At the G0W0@ωB97X-D3(BJ)//ωB97X-D3(BJ) level, gaseous HfF4(NCMe) (name: (acetonitrile)tetrafluorohafnium) (remark: not checked against measurements) shows a binding energy of occupied level 1 (counted from the highest, with levels of like energy grouped) of 13.8 eV, a binding energy of occupied level 2 (counted from the highest, with levels of like energy grouped) of 14.1 eV, a binding energy of occupied level 3 (counted from the highest, with levels of like energy grouped) of 14.2 eV, a binding energy of occupied level 4 (counted from the highest, with levels of like energy grouped) of 14.3 eV, a binding energy of occupied level 5 (counted from the highest, with levels of like energy grouped) of 14.7 eV and a binding energy of occupied level 6 (counted from the highest, with levels of like energy grouped) of 15.1 eV.
At the G0W0@ωB97X-D3(BJ)//ωB97X-D3(BJ) level, gaseous SiH3(NiPr2) (name: (diisopropylamino)silane (DIPAS)) shows a binding energy of occupied level 1 (counted from the highest, with levels of like energy grouped) of 8.4 eV, a binding energy of occupied level 2 (counted from the highest, with levels of like energy grouped) of 11.3 eV, a binding energy of occupied level 3 (counted from the highest, with levels of like energy grouped) of 11.9 eV, a binding energy of occupied level 4 (counted from the highest, with levels of like energy grouped) of 12.2 eV, a binding energy of occupied level 5 (counted from the highest, with levels of like energy grouped) of 12.2 eV and a binding energy of occupied level 6 (counted from the highest, with levels of like energy grouped) of 12.9 eV.
At the G0W0@ωB97X-D3(BJ)//ωB97X-D3(BJ) level, gaseous TiI (name: titanium monoiodide) (remark: not checked against measurements) shows a binding energy of occupied level 1 (counted from the highest, with levels of like energy grouped) of 7.0 eV, a binding energy of occupied level 2 (counted from the highest, with levels of like energy grouped) of 7.9 eV, a binding energy of occupied level 3 (counted from the highest, with levels of like energy grouped) of 9.2 eV, a binding energy of occupied level 4 (counted from the highest, with levels of like energy grouped) of 9.4 eV, a binding energy of occupied level 5 (counted from the highest, with levels of like energy grouped) of 10.1 eV and a binding energy of occupied level 6 (counted from the highest, with levels of like energy grouped) of 19.7 eV.
According to G0W0@ωB97X-D3(BJ)//ωB97X-D3(BJ), gaseous Bi(OMe) (name: methoxobismuth) (remark: not checked against measurements) has a binding energy of occupied level 1 (counted from the highest, with levels of like energy grouped) of 7.9 eV, a binding energy of occupied level 2 (counted from the highest, with levels of like energy grouped) of 8.3 eV, a binding energy of occupied level 3 (counted from the highest, with levels of like energy grouped) of 10.0 eV, a binding energy of occupied level 4 (counted from the highest, with levels of like energy grouped) of 10.3 eV, a binding energy of occupied level 5 (counted from the highest, with levels of like energy grouped) of 10.6 eV and a binding energy of occupied level 6 (counted from the highest, with levels of like energy grouped) of 13.8 eV.
At the G0W0@ωB97X-D3(BJ)//ωB97X-D3(BJ) level, gaseous WHCl5 (name: pentachlorohydridotungsten) (remark: not checked against measurements) shows a binding energy of occupied level 1 (counted from the highest, with levels of like energy grouped) of 10.8 eV, a binding energy of occupied level 2 (counted from the highest, with levels of like energy grouped) of 11.6 eV, a binding energy of occupied level 3 (counted from the highest, with levels of like energy grouped) of 12.0 eV, a binding energy of occupied level 4 (counted from the highest, with levels of like energy grouped) of 13.3 eV, a binding energy of occupied level 5 (counted from the highest, with levels of like energy grouped) of 13.5 eV and a binding energy of occupied level 6 (counted from the highest, with levels of like energy grouped) of 14.2 eV.
At the G0W0@ωB97X-D3(BJ)//ωB97X-D3(BJ) level, gaseous W(tBu)F5 (name: (tert-butyl)pentafluorotungsten) (remark: not checked against measurements) shows a binding energy of occupied level 1 (counted from the highest, with levels of like energy grouped) of 10.5 eV, a binding energy of occupied level 2 (counted from the highest, with levels of like energy grouped) of 12.6 eV, a binding energy of occupied level 3 (counted from the highest, with levels of like energy grouped) of 13.7 eV, a binding energy of occupied level 4 (counted from the highest, with levels of like energy grouped) of 14.0 eV, a binding energy of occupied level 5 (counted from the highest, with levels of like energy grouped) of 14.4 eV and a binding energy of occupied level 6 (counted from the highest, with levels of like energy grouped) of 14.5 eV.
According to G0W0@ωB97X-D3(BJ)//ωB97X-D3(BJ), gaseous CoH(iPr-amd) (name: (N,N'-diisopropylacetamidinato)hydridocobalt) (remark: not checked against measurements) has a binding energy of occupied level 1 (counted from the highest, with levels of like energy grouped) of 7.8 eV, a binding energy of occupied level 2 (counted from the highest, with levels of like energy grouped) of 8.9 eV, a binding energy of occupied level 3 (counted from the highest, with levels of like energy grouped) of 9.0 eV, a binding energy of occupied level 4 (counted from the highest, with levels of like energy grouped) of 9.3 eV, a binding energy of occupied level 5 (counted from the highest, with levels of like energy grouped) of 9.5 eV and a binding energy of occupied level 6 (counted from the highest, with levels of like energy grouped) of 10.1 eV.
According to G0W0@ωB97X-D3(BJ)//ωB97X-D3(BJ), gaseous BH3(NH3) (name: amminetrihydridoboron) has a binding energy of occupied level 1 (counted from the highest, with levels of like energy grouped) of 10.9 eV, a binding energy of occupied level 2 (counted from the highest, with levels of like energy grouped) of 13.1 eV, a binding energy of occupied level 3 (counted from the highest, with levels of like energy grouped) of 17.7 eV and a binding energy of occupied level 4 (counted from the highest, with levels of like energy grouped) of 18.9 eV.
At the G0W0@ωB97X-D3(BJ)//ωB97X-D3(BJ) level, gaseous WCl5(NH2) (name: amidopentachlorotungsten) (remark: not checked against measurements) shows a binding energy of occupied level 1 (counted from the highest, with levels of like energy grouped) of 10.5 eV, a binding energy of occupied level 2 (counted from the highest, with levels of like energy grouped) of 11.0 eV, a binding energy of occupied level 3 (counted from the highest, with levels of like energy grouped) of 11.2 eV, a binding energy of occupied level 4 (counted from the highest, with levels of like energy grouped) of 11.3 eV, a binding energy of occupied level 5 (counted from the highest, with levels of like energy grouped) of 11.6 eV and a binding energy of occupied level 6 (counted from the highest, with levels of like energy grouped) of 12.0 eV.
At the G0W0@ωB97X-D3(BJ)//ωB97X-D3(BJ) level, gaseous VCp2 (name: bis(cyclopentadienyl)vanadium) (remark: not checked against measurements) shows a binding energy of occupied level 1 (counted from the highest, with levels of like energy grouped) of 6.7 eV, a binding energy of occupied level 2 (counted from the highest, with levels of like energy grouped) of 7.1 eV, a binding energy of occupied level 3 (counted from the highest, with levels of like energy grouped) of 8.6 eV, a binding energy of occupied level 4 (counted from the highest, with levels of like energy grouped) of 8.8 eV, a binding energy of occupied level 5 (counted from the highest, with levels of like energy grouped) of 8.9 eV and a binding energy of occupied level 6 (counted from the highest, with levels of like energy grouped) of 9.2 eV.
At the G0W0@ωB97X-D3(BJ)//ωB97X-D3(BJ) level, gaseous InFI (name: fluoroiodoindium) (remark: not checked against measurements) shows a binding energy of occupied level 1 (counted from the highest, with levels of like energy grouped) of 9.0 eV, a binding energy of occupied level 2 (counted from the highest, with levels of like energy grouped) of 10.2 eV, a binding energy of occupied level 3 (counted from the highest, with levels of like energy grouped) of 11.7 eV, a binding energy of occupied level 4 (counted from the highest, with levels of like energy grouped) of 12.5 eV, a binding energy of occupied level 5 (counted from the highest, with levels of like energy grouped) of 13.4 eV and a binding energy of occupied level 6 (counted from the highest, with levels of like energy grouped) of 14.4 eV.
According to G0W0@ωB97X-D3(BJ)//ωB97X-D3(BJ), gaseous CF2ICF2I (name: tetrafluoro-1,2-diiodoethane) has a binding energy of occupied level 1 (counted from the highest, with levels of like energy grouped) of 10.4 eV, a binding energy of occupied level 2 (counted from the highest, with levels of like energy grouped) of 10.7 eV, a binding energy of occupied level 3 (counted from the highest, with levels of like energy grouped) of 12.1 eV, a binding energy of occupied level 4 (counted from the highest, with levels of like energy grouped) of 13.6 eV, a binding energy of occupied level 5 (counted from the highest, with levels of like energy grouped) of 15.3 eV and a binding energy of occupied level 6 (counted from the highest, with levels of like energy grouped) of 15.7 eV.
According to G0W0@ωB97X-D3(BJ)//ωB97X-D3(BJ), gaseous BeH2 (name: beryllium dihydride) has a binding energy of occupied level 1 (counted from the highest, with levels of like energy grouped) of 12.0 eV.
According to G0W0@ωB97X-D3(BJ)//ωB97X-D3(BJ), gaseous AlF3(PMe3) (name: trifluoro(trimethylphosphine)aluminium) has a binding energy of occupied level 1 (counted from the highest, with levels of like energy grouped) of 11.0 eV.
At the G0W0@ωB97X-D3(BJ)//ωB97X-D3(BJ) level, gaseous Al(CF3)3 (name: tris(trifluoromethyl)aluminium) shows a binding energy of occupied level 1 (counted from the highest, with levels of like energy grouped) of 12.4 eV.
According to G0W0@ωB97X-D3(BJ)//ωB97X-D3(BJ), gaseous P(OH)2 (name: dihydroxophosphorus) (remark: not checked against measurements) has a binding energy of occupied level 1 (counted from the highest, with levels of like energy grouped) of 7.7 eV, a binding energy of occupied level 2 (counted from the highest, with levels of like energy grouped) of 11.3 eV, a binding energy of occupied level 3 (counted from the highest, with levels of like energy grouped) of 12.0 eV, a binding energy of occupied level 4 (counted from the highest, with levels of like energy grouped) of 12.8 eV, a binding energy of occupied level 5 (counted from the highest, with levels of like energy grouped) of 13.4 eV and a binding energy of occupied level 6 (counted from the highest, with levels of like energy grouped) of 13.8 eV.
At the G0W0@ωB97X-D3(BJ)//ωB97X-D3(BJ) level, gaseous SnF3I (name: trifluoroiodotin) shows a binding energy of occupied level 1 (counted from the highest, with levels of like energy grouped) of 11.5 eV.
According to G0W0@ωB97X-D3(BJ)//ωB97X-D3(BJ), gaseous GeCl2(PMe3) (name: dichloro(trimethylphosphine)germanium) has a binding energy of occupied level 1 (counted from the highest, with levels of like energy grouped) of 8.5 eV, a binding energy of occupied level 2 (counted from the highest, with levels of like energy grouped) of 10.1 eV, a binding energy of occupied level 3 (counted from the highest, with levels of like energy grouped) of 10.3 eV, a binding energy of occupied level 4 (counted from the highest, with levels of like energy grouped) of 10.7 eV, a binding energy of occupied level 5 (counted from the highest, with levels of like energy grouped) of 11.3 eV and a binding energy of occupied level 6 (counted from the highest, with levels of like energy grouped) of 11.8 eV.
According to G0W0@ωB97X-D3(BJ)//ωB97X-D3(BJ), gaseous Zn(dmae)2 (name: bis(2-dimethylaminoethoxo)zinc) has a binding energy of occupied level 1 (counted from the highest, with levels of like energy grouped) of 8.4 eV.
At the G0W0@ωB97X-D3(BJ)//ωB97X-D3(BJ) level, gaseous CuBr2 (name: copper dibromide) (remark: not checked against measurements) shows a binding energy of occupied level 1 (counted from the highest, with levels of like energy grouped) of 10.4 eV, a binding energy of occupied level 2 (counted from the highest, with levels of like energy grouped) of 10.6 eV, a binding energy of occupied level 3 (counted from the highest, with levels of like energy grouped) of 11.0 eV, a binding energy of occupied level 4 (counted from the highest, with levels of like energy grouped) of 11.3 eV, a binding energy of occupied level 5 (counted from the highest, with levels of like energy grouped) of 11.5 eV and a binding energy of occupied level 6 (counted from the highest, with levels of like energy grouped) of 11.6 eV.
According to G0W0@ωB97X-D3(BJ)//ωB97X-D3(BJ), gaseous InCl2(OtBu) (name: (tert-butoxo)dichloroindium) has a binding energy of occupied level 1 (counted from the highest, with levels of like energy grouped) of 10.5 eV.
According to G0W0@ωB97X-D3(BJ)//ωB97X-D3(BJ), gaseous TiH(vinyl)3 (name: hydridotrivinyltitanium) (remark: not checked against measurements) has a binding energy of occupied level 1 (counted from the highest, with levels of like energy grouped) of 9.3 eV, a binding energy of occupied level 2 (counted from the highest, with levels of like energy grouped) of 9.4 eV, a binding energy of occupied level 3 (counted from the highest, with levels of like energy grouped) of 9.8 eV, a binding energy of occupied level 4 (counted from the highest, with levels of like energy grouped) of 11.0 eV, a binding energy of occupied level 5 (counted from the highest, with levels of like energy grouped) of 14.0 eV and a binding energy of occupied level 6 (counted from the highest, with levels of like energy grouped) of 14.6 eV.
At the G0W0@ωB97X-D3(BJ)//ωB97X-D3(BJ) level, gaseous ReS (name: rhenium monosulfide) (remark: not checked against measurements; a ground state's spin is unsure) shows a binding energy of occupied level 1 (counted from the highest, with levels of like energy grouped) of 7.9 eV, a binding energy of occupied level 2 (counted from the highest, with levels of like energy grouped) of 9.5 eV, a binding energy of occupied level 3 (counted from the highest, with levels of like energy grouped) of 10.0 eV, a binding energy of occupied level 4 (counted from the highest, with levels of like energy grouped) of 10.4 eV, a binding energy of occupied level 5 (counted from the highest, with levels of like energy grouped) of 10.8 eV and a binding energy of occupied level 6 (counted from the highest, with levels of like energy grouped) of 11.3 eV.
At the G0W0@ωB97X-D3(BJ)//ωB97X-D3(BJ) level, gaseous Hf(NCO) (name: (isocyanato)hafnium) (remark: not checked against measurements) shows a binding energy of occupied level 1 (counted from the highest, with levels of like energy grouped) of 6.7 eV, a binding energy of occupied level 2 (counted from the highest, with levels of like energy grouped) of 7.0 eV, a binding energy of occupied level 3 (counted from the highest, with levels of like energy grouped) of 7.6 eV, a binding energy of occupied level 4 (counted from the highest, with levels of like energy grouped) of 11.4 eV, a binding energy of occupied level 5 (counted from the highest, with levels of like energy grouped) of 15.9 eV and a binding energy of occupied level 6 (counted from the highest, with levels of like energy grouped) of 16.4 eV.